Calculated properties

Calculations on Ti-doped polar orthorhombic Hf0.5Zr0.5O2 (Pca2₁) with Ti on 12.5% of cation sites (epitaxial constraint: polar phase (001), biaxial strain 0%, orientation of lowest energy for this phase, 1 SQS, Hf14Zr14Ti4O64) with r2SCAN+rVV10 yield a cell volume divided by the number of cation sites of 32.94 Å³ and an in-plane film stress, averaged over the two in-plane directions (tensile > 0) of -0.1 GPa.

Calculations on SiCl4 adsorbed on Si-terminated CoSi2(111) precovered with 2.7 Me-amd per nm² (1.49 nm² cell, Me-amd: N,N'-dimethylacetamidinate) with rev-vdW-DF2 (remark: the layer has a lower arrangement that the search missed) yield a net atoms-in-molecules (AIM) charge of the adsorbate of -0.09 e, a work function change upon adsorption, ΔΦ of 0.37 eV and a maximum harmonic vibrational wavenumber of the adsorbate of 585 cm⁻¹.